{"formula": "homogeneous gas reaction Ta(CH3)3Cl2 + CH3 → Ta(CH3)3Cl + CH3Cl (abstraction route)", "xc": "ωB97X-D3(BJ)", "change in entropy from reactants to products at 298 K and 1 bar [J/(mol K)]": 35.9, "change in zero-point energy on reaction [kJ/mol]": 10.6}
{"formula": "ZrN", "sg": "Fm-3m", "case": "in uniaxial strain normal to (111), lateral lattice held", "xc": "DFT-r2SCAN", "E_strain at tensile strain ε = 1.2% [meV/atom]": 2.3, "E_strain at tensile strain ε = 3% [meV/atom]": 14.0, "E_strain at tensile strain ε = 6% [meV/atom]": 54.1, "E_strain at tensile strain ε = 9% [meV/atom]": 117.4, "E_strain at tensile strain ε = 12% [meV/atom]": 201.4, "E_strain at tensile strain ε = 15% [meV/atom]": 303.6}
{"formula": "2H-molybdenum disulphide", "sg": "P6_3/mmc", "case": "C-C pair (C_{S}–C_{S}), 2H polytype, at the measured lattice, charge -1, D3h symmetry, local vibrational mode: the highest of 5, shared by the defect's C and C", "xc": "DFT-HSE06", "ω_harm [cm-1]": 739}
{"formula": "a-Ga-Zn-O (cation ratio Ga:Zn = 5:1)", "case": "O atom (bonded to 2 Ga and 1 Zn; 2.76 Å from the defect) at interstitial H (charge -1; as H on metal; nearest metals Zn at 1.6 Å, Ga at 1.8 Å, Ga at 2.7 Å, Ga at 2.8 Å and Ga at 2.8 Å)", "xc": "HSE06 on r2SCAN geometries", "remark": "such values missed their lab check; a learned potential made the glass; usually not the lowest form at this charge", "oxygen-17 quadrupolar coupling C_Q [MHz]": 4.34}
{"formula": "zinc-blende CdTe", "sg": "F-43m", "case": "La on Cd's site, in the growth that favours it most, with chemical potentials relative to the elements of -3.14 eV for La and 0 eV for Cd", "xc": "r2SCAN+rVV10 with HSE06 band edges", "remark": "not checked against measurements", "formation energy in the +1 charge state with the Fermi level at the valence band maximum [eV]": 0.42, "formation energy with the Fermi level at midgap [eV]": 1.20}
{"formula": "tetragonal P4mm PbTiO3 (001) grown on a SrO-terminated SrRuO3(001) bottom electrode and capped with a Pt(001) top electrode, in short circuit", "case": "17-cation-plane film with TiO2 terminations, cubic-perovskite SrRuO3 and fcc Pt matched to the film in-plane lattice, sharp interfaces, single domain, P pointing toward the bottom interface", "xc": "r2SCAN+rVV10", "remark": "the same calculation in HSE06 missed its lab check; carriers spilled into the film in r2SCAN+rVV10, so barriers and fields reflect a pinned band edge, not the interface", "n-type Schottky barrier with polarisation pointing away from the interface [eV]": 0.68, "n-type SBH (polarization into the interface) [eV]": -0.38, "Schottky barrier for holes ΦBp (P away from the contact) [eV]": 1.30, "EF − EV at the interface that the polarisation points towards [eV]": 2.37}
{"formula": "hexagonal lanthana", "case": "La-site Sn, spin-polarized, total moment 0 μB at charge state +1 and 1 μB at charge state 0, not the lowest-energy structure but a metastable one at charge state 0", "xc": "HISS", "remark": "one charge is never the lowest (negative U); from an extrapolated curve; such values missed their lab check", "energy released on relaxing charge state 0 from the equilibrium geometry of charge state +1 to its own [eV]": 2.34}
{"formula": "Al(CH3CH(CH2)CH3)Cl* → Al(CH3CH(CH2)CH3)* + Cl* on the Al-terminated D0_23-ZrAl3(110) surface", "xc": "RPBE//rev-vdW-DF2", "remark": "this method puts whole depositions too far uphill", "energy change of the surface reaction, each species adsorbed on its own [eV]": -0.04}
{"formula": "beta-gallium(III) oxide", "case": "Li-Ti pair (Li_{Ga}–Ti_{Ga}), charge +2, spin 3/2, on the Ga site with 4 O at a mean 1.84 Å and the Ga site with 6 O at a mean 2.00 Å, about Cs symmetry, nucleus: Ga with 6 O at 1.93 to 2.05 Å, 2.03 Å from the atom with the most spin, mean of 2 alike", "xc": "r2SCAN on HSE06 geometries", "remark": "the ground state is unsure; the isotropic part lacks core polarization; in a test radical the isotropic part was over 25% off the all-electron value", "⁶⁹Ga isotropic hyperfine coupling [MHz]": -22.2, "anisotropic part (A∥ − a_iso)/2 of the ⁶⁹Ga hyperfine interaction [MHz]": -0.32}
{"formula": "reaction of H3PO4 with Cd(OH)(H2O)2–SH (model compound for CdS) that cleaves the Cd–S linkage in aqueous solution", "case": "explicit solvation by 3 extra waters, 1 molar etchant, direct channel, not via an adduct", "xc": "ωB97M-V/SMD//B3LYP-D4", "remark": "this method missed its lab check; includes the metal's uptake of water; the metal may hold too few waters", "ΔG of the reactant complex vs. separated reactants (25 °C) [kJ/mol]": -49.5, "Gibbs energy of the transition state relative to the separated reactants (2 Cd-O bonds form and Cd-S breaks, 25 °C) [kJ/mol]": -7.7, "Gibbs free energy of the product complex relative to the separated reactants at 25 °C [kJ/mol]": -10.9}
{"formula": "theta-aluminum oxide", "case": "Fe–vacancy pair moving on the Al sublattice, path: the lowest for long-range travel along one line, charge -3", "xc": "DFT-r2SCAN", "remark": "a rival form or path lies close; not checked against measurements", "migration volume ΔVm = ∂Em/∂P [Å3]": -2.4}
{"formula": "one H sitting in an O vacancy of amorphous In-Mg oxide having In:Mg = 5:1", "xc": "DFT-r2SCAN", "remark": "a learned potential made the glass; not checked against measurements", "standard deviation over sites of the lowest single-hop barrier, charge +1, from H on metal to a hydroxyl [eV]": 0.16}
{"formula": "a-In-Zn-O (cation ratio In:Zn = 5:1)", "case": "Zn atom (neighbours O at 1.98, 1.98, 2.00 and 2.04 Å; nearest metal In at 3.10 Å; 2.34 Å from the defect) at interstitial H (charge +1; as a hydroxyl; nearest metals Zn at 2.3 Å, Zn at 2.3 Å, In at 2.5 Å, In at 2.6 Å and In at 2.7 Å)", "xc": "HSE06 ΔSCF on r2SCAN geometries", "remark": "not checked against measurements; a learned potential made the glass; without the cell's charged background, about 0.2 eV higher per unit of positive charge", "Zn 2p chemical shift in binding energy, referenced to the average of all Zn sites in the defect-free film [eV]": 0.45}
{"formula": "N_O near the SiO2/Si3N4 interface", "case": "5.2 Å deep in the a-SiO2 layer measured from interface 2, bonded to 2 Si", "xc": "DFT-r2SCAN", "remark": "one site in one model; not converged with the cell's size; the same calculation in HSE06 missed its lab check", "thermodynamic charge-state transition energy (0/-1) measured from the valence band top of amorphous Si3N4 [eV]": 0.18}
{"formula": "amorphous In-Ga-Zn oxide (In:Ga:Zn = 2:1:2)", "case": "In atom (bonded to 4 O and 1 H; to 5 O without the defect; 1.89 Å from the defect) at an O vacancy holding two H (charge +2; as one H on metal and a hydroxyl; the missing O was bonded to 3 In and 1 Zn; nearest metals Zn at 1.9 Å, In at 2.1 Å, In at 2.2 Å, Ga at 3.7 Å and In at 3.8 Å)", "xc": "HSE06 on r2SCAN geometries", "remark": "such values missed their lab check, which had only other elements; a learned potential made the glass", "¹¹⁵In quadrupolar coupling constant C_Q [MHz]": -118}
{"formula": "Ru substituting for Si at the Σ5 (310)[001] symmetric tilt grain boundary in fluorite CoSi2", "case": "solute coverage of one atom per 0.89 nm²", "xc": "DFT-r2SCAN", "remark": "not checked against measurements; the solute relaxes over 1 Å off that site", "solute segregation energy to the energetically preferred site from a substitutional site in bulk CoSi2 (negative if bound) [eV]": -1.29}